Calculated properties

* AgCuI2 (space group I-42d): hybrid DFT (HSE06) computed band gap 2.43 eV